{"formula": "ordered YAgZr0.5Ti0.5S4", "sg": "C2/m", "xc": "PBEsol", "remark": "doubtful: the gap is so narrow that the bands may be inverted", "hole mass (harmonic mean over directions) [m_e]": 0.327}
{"formula": "MgS", "sg": "P42/mnm", "case": "P at the S position, 1-in-16 replacement", "xc": "DD-r2SCANH", "remark": "doubtful", "theoretical widest gap near the Fermi level [eV]": 2.864}
{"formula": "Mg2YCu9", "sg": "C2/m", "case": "neutral Mg vacancy, 36-atom cell, from the pure elements", "xc": "PBEsol", "formation energy [eV]": 2.03}
{"formula": "Cu2ZnGaTe4", "sg": "I-42m", "case": "neutral antisite Cu on the Zn sublattice, 32 atoms/cell", "xc": "BEEF-vdW", "density of states within about 0.4 eV of the Fermi level [states/eV per atom]": 0.474}